Task: estimate the LAK on r2SCAN+rVV10 geometries result for As-substituted 2H-WSe2 (P63/mmc, 6.25% of the Se sublattice, 2.0×10²¹ dopants/cm³) (layered bulk crystal, periodic neutral dopants, pristine r2SCAN+rVV10 cell, no SOC) (remark: the same calculation in HSE06 missed its lab check).
Answer: optical effective mass of the undoped host at the same hole concentration in the rigid-band approximation 0.881 m_e and ħω_p (unscreened, undoped host in the RBA, equal hole density) 1.78 eV

Task: estimate the r2SCAN on r2SCAN+rVV10 geometries result for Nb-substituted 2H-WSe2 (P63/mmc, 12.5% of the W sublattice, 2.0×10²¹ dopants/cm³) (layered bulk crystal, periodic neutral dopants, pristine r2SCAN+rVV10 cell, no SOC) (remark: the same calculation in HSE06 missed its lab check).
Answer: optical effective mass of the undoped host at the same hole concentration in the rigid-band approximation 0.904 m_e and ħω_p (unscreened, undoped host in the RBA, equal hole density) 1.75 eV

Q: What does LAK on r2SCAN geometries give for Si3Ge (P-4m2) doped with arsenic to 7.5×10²⁰ cm⁻³ (6.25% of the germanium sites) (atomically ordered alloy, neutral dopants on a regular lattice, r2SCAN cell of the dopant-free crystal, SOC off) (remark: the same calculation in HSE06 missed its lab check)?
A: The optical effective mass of the undoped host in the rigid-band approximation at the same electron concentration is 0.456 m_e and the unscreened plasma frequency ħω_p (rigid-band model of the undoped host, same electron density) is 1.51 eV.

Q: What does LAK on r2SCAN geometries give for 3C-SiC (space group F-43m) doped with 3.0×10²¹ cm⁻³ Bi occupying 6.25% of the C sites (periodic neutral impurities, r2SCAN lattice of the undoped host, spin-orbit coupling neglected) (remark: the same calculation in HSE06 missed its lab check)?
A: The optical effective mass of the undoped host in the rigid-band approximation at the same electron concentration is 0.419 m_e and the unscreened plasma frequency ħω_p (rigid-band model of the undoped host, same electron density) is 3.15 eV.

Q: What does DFT-r2SCAN give for 3C-SiC (space group F-43m) doped with 3.0×10²¹ cm⁻³ As occupying 6.25% of the Si sites (periodic neutral impurities, r2SCAN lattice of the undoped host, spin-orbit coupling neglected) (remark: the same calculation in HSE06 missed its lab check)?
A: The optical effective mass of the undoped host in the rigid-band approximation at the same electron concentration is 0.413 m_e and the unscreened plasma frequency ħω_p (rigid-band model of the undoped host, same electron density) is 3.18 eV.

Task: estimate the DFT-r2SCAN result for the 4H polytype of SiC (P6₃mc) with boron substituted for 2.08% of its silicon atoms (1.0×10²¹ dopants per cm³) (ordered array of neutral impurities on hexagonal (h) sites, 4 nearest-neighbor C, pure host's r2SCAN lattice, local symmetry 3m, spin-orbit coupling neglected) (remark: the same calculation in HSE06 missed its lab check; another form is close in energy, and other methods may prefer it).
Answer: optical effective mass of the undoped host at the same hole concentration in the rigid-band approximation 1.08 m_e and ħω_p (unscreened, undoped host in the RBA, equal hole density) 1.13 eV

Q: What does TASK on r2SCAN geometries give for the 4H polytype of SiC (P6₃mc) with indium substituted for 2.08% of its silicon atoms (1.0×10²¹ dopants per cm³) (ordered array of neutral impurities on hexagonal (h) sites, 4 nearest-neighbor C, pure host's r2SCAN lattice, local symmetry 3m, spin-orbit coupling neglected) (remark: the same calculation in HSE06 missed its lab check; another form is close in energy, and other methods may prefer it)?
A: The optical effective mass of the undoped host at the same hole concentration in the rigid-band approximation is 1.02 m_e and the ħω_p (unscreened, undoped host in the RBA, equal hole density) is 1.17 eV.

Q: What does TASK on r2SCAN geometries give for Si3Ge (P-4m2) doped with aluminum to 1.9×10²⁰ cm⁻³ (1.56% of the germanium sites) (atomically ordered alloy, neutral dopants on a regular lattice, r2SCAN cell of the dopant-free crystal, SOC off) (remark: the same calculation in HSE06 missed its lab check)?
A: The optical effective mass of the undoped host at the same hole concentration in the rigid-band approximation is 0.286 m_e and the ħω_p (unscreened, undoped host in the RBA, equal hole density) is 0.952 eV.

Task: estimate the TASK on r2SCAN geometries result for P-substituted SiGe (F-43m, 3.12% P occupancy on the Si site, 7.3×10²⁰ cm⁻³) (atomically ordered alloy, neutral dopants on a regular lattice, r2SCAN cell of the dopant-free crystal, SOC off) (remark: the same calculation in HSE06 missed its lab check).
Answer: optical effective mass of the undoped host in the rigid-band approximation at the same electron concentration 0.353 m_e and unscreened plasma frequency ħω_p (rigid-band model of the undoped host, same electron density) 1.69 eV

Task: estimate the TASK on r2SCAN geometries result for Si (Fd-3m) with Sb on 3.12% of the Si sites (1.5×10²¹ cm⁻³) (periodic array of neutral dopants, at the undoped r2SCAN lattice, no spin-orbit coupling) (remark: the same calculation in HSE06 missed its lab check).
Answer: optical effective mass of the undoped host in the rigid-band approximation at the same electron concentration 0.360 m_e and unscreened plasma frequency ħω_p (rigid-band model of the undoped host, same electron density) 2.44 eV

Task: estimate the DFT-r2SCAN result for 3C-SiC:Te (F-43m, 1.56% of Si sites, [Te] = 7.6×10²⁰ cm⁻³) (periodic neutral impurities, r2SCAN lattice of the undoped host, spin-orbit coupling neglected) (remark: the same calculation in HSE06 missed its lab check).
Answer: optical effective mass of the undoped host in the rigid-band approximation at the same electron concentration 0.372 m_e and unscreened plasma frequency ħω_p (rigid-band model of the undoped host, same electron density) 2.37 eV

Q: What does LAK on r2SCAN geometries give for 3C-SiC (space group F-43m) doped with 3.0×10²¹ cm⁻³ Sb occupying 6.25% of the Si sites (periodic neutral impurities, r2SCAN lattice of the undoped host, spin-orbit coupling neglected) (remark: the same calculation in HSE06 missed its lab check)?
A: The optical effective mass of the undoped host in the rigid-band approximation at the same electron concentration is 0.419 m_e and the unscreened plasma frequency ħω_p (rigid-band model of the undoped host, same electron density) is 3.15 eV.

Q: What does LAK on r2SCAN geometries give for Si (Fd-3m) doped with 0.463 at.% substitutional Sb (2.3×10²⁰ cm⁻³) (periodic neutral impurities, r2SCAN lattice of the undoped host, spin-orbit coupling neglected) (remark: the same calculation in HSE06 missed its lab check)?
A: The optical effective mass of the undoped host in the rigid-band approximation at the same electron concentration is 0.317 m_e and the unscreened plasma frequency ħω_p (rigid-band model of the undoped host, same electron density) is 0.999 eV.

Q: What does DFT-r2SCAN give for SiGe (F-43m) with Ga on 0.926% of the Ge sites (2.2×10²⁰ cm⁻³) (ordered alloy, periodic array of neutral dopants, at the undoped r2SCAN lattice, no spin-orbit coupling) (remark: the same calculation in HSE06 missed its lab check)?
A: The optical effective mass of the undoped host at the same hole concentration in the rigid-band approximation is 0.288 m_e and the ħω_p (unscreened, undoped host in the RBA, equal hole density) is 1.02 eV.

Task: estimate the LAK on r2SCAN geometries result for Si (Fd-3m) doped with 0.781 at.% substitutional Sb (3.9×10²⁰ cm⁻³) (periodic neutral impurities, r2SCAN lattice of the undoped host, spin-orbit coupling neglected) (remark: the same calculation in HSE06 missed its lab check).
Answer: optical effective mass of the undoped host in the rigid-band approximation at the same electron concentration 0.341 m_e and unscreened plasma frequency ħω_p (rigid-band model of the undoped host, same electron density) 1.25 eV

Task: estimate the TASK on r2SCAN geometries result for 3C-SiC (F-43m) with Sb on 3.12% of the Si sites (1.5×10²¹ cm⁻³) (periodic array of neutral dopants, at the undoped r2SCAN lattice, no spin-orbit coupling) (remark: the same calculation in HSE06 missed its lab check).
Answer: optical effective mass of the undoped host in the rigid-band approximation at the same electron concentration 0.348 m_e and unscreened plasma frequency ħω_p (rigid-band model of the undoped host, same electron density) 2.45 eV